Calculated properties

PdAu₆ [No. 166]
functional: PBEsol+DMFT
largest lasting moment of a d shell in the paramagnet: 0.000 μB
largest instantaneous moment of a d shell: 0.626 μB
mass enhancement of the quasiparticles: 1.008

Pt4NiCu5 [P4/mmm], +2% biaxial strain in the (001) plane
functional: DFT-r2SCAN
lattice constant a: 2.803 Å
lattice constant c: 16.62 Å
density: 14.70 g/cm³
mean distance to the nearest neighbour: 2.568 Å
shortest distance from Cu to its first shell of neighbours: 2.433 Å
longest distance from Cu to its first shell of neighbours: 2.822 Å

Ti₃Cu₅ [No. 65]
functional: MACE-MPA-0 (machine-learned potential)
lowest optical phonon at the zone centre (negative if imaginary): -69.34 cm⁻¹

WNiCoCu [No. 216], lattice fixed to that of WRhCoCu
functional: PBEsol+SOC
remark: doubtful
density of states within about 0.2 eV of the Fermi level: 0.959 states/eV per atom
largest spin moment on one atom: 0.757 μB

Hf₄Ta₄MnRu₇ [No. 215]
functional: DFT-HSE06
remark: doubtful: it includes the strain energy of another functional's geometry
formation energy: -0.60 eV/atom

Zr3C2N [Immm]
functional: DFT-PBEsol
volume: 12.4 Å³/atom

CsCd4N2As [P4/mmm]
functional: WC
calculated band gap: 0.00 eV

AgScSe₂ [No. 84]
functional: DFT-HSE06
elastic constant C33: 47.24 GPa
elastic constant C44: 0.51 GPa
Poisson's ratio (Hill average): 0.308